surface step NH$_3$* + F* → NH$_2$* + HF* on an Mo(321) slab carrying 10.8 preadsorbed F atoms per nm², 1.11 nm² cell by rev-vdW-DF2 (remark: this method missed its lab check on clean surfaces' barriers; a lower minimum lies just before the saddle) → activation energy relative to the separately adsorbed reactants 0.94 eV